Simulation summary

compound, symmetry, case, functional, remark, direct multiphonon capture cross-section at 300 K (hole capture at charge 0) [cm²]
alpha-Al2O3, R-3c, "Si on Al's site next to interstitial H, net spin 1 μB at charge +1 and 0 μB at charge 0, in a metastable form at charge +1", r²SCAN + one-dimensional multiphonon theory with HSE06 coupling, "one charge is never the lowest (negative U); such values missed their lab check badly, and real capture can be far faster", 3.4e-17